Simulation summary

According to RPBE, B diffusion along the Σ11 (113)[1-10] symmetric tilt grain boundary in bcc Mo (remark: the same calculation in r2SCAN missed its lab check) has a segregation energy from the Mo lattice interior, most stable bulk site as reference (negative = stable segregation) of -3.46 eV.